{"compound": "β-Si3N4 (0001) surface with NH2 and NH densities of 6.0 and 6.0 nm⁻², respectively", "system": "reaction N-SiH2(NEt2)* + NH2 → N-SiH(NH2)(NEt2)* + H (ligand's substitution by a radical; following N-H* + SiH2(NEt2)2 → N-SiH2(NEt2)* + HNEt2; the grafted Si is bonded to one NH of the surface), 1.50 nm² cell", "method": "HSE06-D3(BJ)//r2SCAN+rVV10", "remark": "not checked against measurements; a barrierless path may exist; a higher saddle may lie on the way; a lower path may exist; an electron probably moves on adsorption; the surface has already gained unpaired spins", "energy barrier measured from the adsorbed state [eV]": 0.58}
{"compound": "α-cristobalite SiO2(101) with 4.9 F atoms per nm²", "system": "ligand transfer F* + SiHCl(CH3)2 → H* + SiFCl(CH3)2, which hands H to a top Si atom (originally bonded to 3 O and 1 F), 1.63 nm² cell", "method": "rev-vdW-DF2//r2SCAN+rVV10", "remark": "r2SCAN+rVV10 missed its lab check on barriers", "energy barrier from the adsorbed state [eV]": 1.68, "relative energy of the transition state, with the separated reactants as zero [eV]": 1.35, "energy barrier of the back reaction from the adsorbed products [eV]": 1.76, "overall barrier height with desorption, max(Ej − Ei) for state j after state i [eV]": 1.68}
{"compound": "H-terminated Ge(111) (one H per surface Ge atom)", "system": "etch step (*Ge)Ge(OH)3 + H2O(g) → *GeH + Ge(OH)4(g) (H2O breaking the last Ge-Ge back bond), 1.25 nm² cell", "method": "HSE06-D3(BJ)//r2SCAN+rVV10", "remark": "r2SCAN+rVV10 missed its lab check on barriers", "activation energy Ea with respect to the adsorbed reactant state [eV]": 1.86, "transition-state energy minus the sum of the isolated reactant energies [eV]": 1.38, "energy barrier for the back reaction from the adsorbed product complex [eV]": 1.16}
{"compound": "hydroxylated monoclinic HfO2(-111), with 2.3 terminal OH and 2.3 bridging OH per nm²", "system": "reaction O-H* + SiH2(NHtBu)2 → O-SiH2(NHtBu)* + tBuNH2 (first ligand exchange), 1.31 nm² cell", "method": "HSE06-D3(BJ)//r2SCAN+rVV10", "remark": "r2SCAN+rVV10 missed its lab check on barriers; a more strongly bound state lies off this path; the gas binds more strongly elsewhere, from where a barrier would be higher; the saddle may be that of another motion", "ΔE‡, largest minimum-to-saddle rise [eV]": 0.33}
{"compound": "bare Si(111)-(2×2) with adatoms and rest atoms", "system": "etch step CH3F(g) → CH3 (on 1 Si) + F (on 1 Si) (CH3F breaking its C-F bond), 1.54 nm² cell", "method": "r2SCAN+rVV10", "remark": "not checked against measurements", "energy barrier from the adsorbed state [eV]": 0.59, "relative energy of the transition state, with the separated reactants as zero [eV]": 0.31, "Eb,rev [eV]": 4.24, "overall energy barrier (largest energy rise from any state to any later state) [eV]": 0.59}